DFT results

- SiO2/Si0.5Ge0.5(001) strained to Si, Si dangling bond (backed by two Si and one Ge, a centre of the Pb family) near the interface, 0.9 Å into the Si0.5Ge0.5 from interface 1, total charge 0, reaction: Si• + HCl → Si-Cl + H: r2SCAN+rVV10 (remark: one path at one site in one model; a route with other bond changes is lower; the released atom ends up bonded, not free; not checked against measurements) transition-state energy relative to the isolated neutral dangling bond and gas-phase HCl 0.69 eV
- Ge dangling bond backed by two Ge atoms and one Si atom near the interface of SiO2 on Si0.25Ge0.75(001) at its own lattice constant, 0.5 Å into the Si0.25Ge0.75 from interface 2, total charge 0, reaction: Ge• + HCl → Ge-Cl + H: r2SCAN+rVV10 (remark: one path at one site in one model; a route with other bond changes is lower; not checked against measurements) transition-state energy relative to the isolated neutral dangling bond and gas-phase HCl 0.86 eV